Simulation summary

r²SCAN+rVV10 gives a free-standing (101) film of 5 cation layers cut from tetragonal (P42/nmc) Hf0.5Zr0.5O2 (indexed on a 3.6 × 3.6 × 5.2 Å cell, Hf and Zr in alternate planes, with 1 NH3 taken up on each face per 45 Å² cell) (remark: not checked against measurements; the bare film is only metastable; it may have no barrier to the lower form; only metastable) a [E(slab + n NH₃) − E(bare slab) − n E(NH₃)]/n of -1.382 eV.